DFT results

Crystal, System, Method, MFA Curie temperature from a fit to magnetic orderings calculated with HSE06 [K], "θ_CW (HSE06, fit to magnetic configurations) [K]", Width of the magnon spectrum from mapping HSE06 energies of magnetic orders onto a spin model [meV], Spin-wave stiffness D from HSE06 energy mapping [meV Å²]
double perovskite Tb2NiMnO6, transition: Curie, HSE06 fit to orders, 169, 159, 77, 68